r2SCAN meta-GGA predicts that Fe3Co in #139 has an unscreened Drude plasma energy of 5.90 eV, a lowest bulk plasmon energy of 7.05 eV, a −Re(ε)/Im(ε) at a wavelength of 633 nm of 0.13, a solar-weighted absorptance of an optically thick sample of 38 %, a visible transmittance T_vis at a film thickness of 10 nm of 23 % and a spectral width of the indefinite-permittivity range of 0.00 eV.